First-principles data

aluminum solute at the Σ9 (114)[1-10] coincidence-site-lattice symmetric tilt boundary in bcc tungsten, areal solute density 1/0.85 nm⁻²; DFT-PBEsol (remark: the same calculation in r2SCAN missed its lab check); segregation energy from a substitutional site in bulk W (negative if bound) (most stable site): -0.63 eV